Simulation summary

According to r²SCAN, a Ga atom (bonded to 5 O at 1.90 to 2.11 Å) in amorphous InGaZnO4 (cooled at 270 K/ps) (defect-free, quenched sample 4) (remark: such values missed their lab check; a learned potential made the glass) has a gallium-71 quadrupolar coupling C_Q of -11.1 MHz and an electric-field-gradient (EFG) asymmetry η of 0.33.